DFT-LDA run on Ca3MgZn2N2P2 in Pm finished: hole effective mass (harmonic mean over directions) = 0.247 m_0
GLLB-SC run on Mg2Cd8S6TeSe3 in Pm, no. 6, at a pressure of 6 GPa finished: hole effective mass (harmonic mean over directions) = 0.552 m_0
r2SCAN meta-GGA run on fcc Ar in Fm-3m (remark: doubtful) finished: hole effective mass (harmonic mean over directions) = 3.674 m_0
TASK run on elemental chlorine in Cmce, no. 64, at a pressure of 6 GPa finished: hole effective mass (harmonic mean over directions) = 0.976 m_0
DFT-LDA run on HfSiO4 in Cmmm finished: hole effective mass (harmonic mean over directions) = 1.749 m_0
r2SCAN meta-GGA run on CaSn2Te3 in P-3m1, no. 164, under biaxial strain of +2% in the (0001) plane finished: hole effective mass (harmonic mean over directions) = 0.142 m_0, energy difference ΔE with respect to the unstrained lattice = 5.115 meV per atom, average in-plane stress (tensile positive) = 1.238 GPa
AK13 run on Cu2InAlSe4 in Aem2, no. 39 (remark: doubtful) finished: hole effective mass (harmonic mean over directions) = 0.794 m_0
r2SCAN+D3(BJ)-ATM run on C5H6N4S in P21, no. 4 finished: hole effective mass (harmonic mean over directions) = 4.096 m_0
rVV10 run on C3H5NTe2 in P-1, no. 2, at a pressure of 2 GPa finished: hole effective mass (harmonic mean over directions) = 1.138 m_0
r2SCAN+D3(BJ) run on C2H6I5SeTa in Cmc21 (remark: doubtful) finished: hole effective mass (harmonic mean over directions) = 1.629 m_0
MS2 run on Cs2LiRhF6 in Fm-3m, no. 225 (remark: doubtful) finished: hole effective mass (harmonic mean over directions) = 9.221 m_0
DFT (PBEsol) run on BaIn2O4 in P21/m, +1.6% biaxial strain in the (100) plane (remark: doubtful) finished: hole effective mass (harmonic mean over directions) = 1.807 m_0
r2SCAN+D3(BJ)-ATM run on Sr4ZnCdSi4O2S12 in P-4, no. 81, +3% uniaxial deformation along [100], cell otherwise fixed finished: hole effective mass (harmonic mean over directions) = 1.513 m_0, energy difference ΔE with respect to the unstrained lattice = 5.296 meV per atom, stress along the uniaxial loading direction (positive for tension) = 2.451 GPa
r2SCAN+D3(BJ) run on Bi2In2Sb2Se9 in C2/m, no. 12 (remark: doubtful) finished: hole effective mass (harmonic mean over directions) = 0.483 m_0
DFT-LDA run on SnZnSi2O6 in R3, no. 146 finished: hole effective mass (harmonic mean over directions) = 0.959 m_0
r2SCAN meta-GGA run on CdBe4S3Te2 in Imm2, no. 44 finished: hole effective mass (harmonic mean over directions) = 0.456 m_0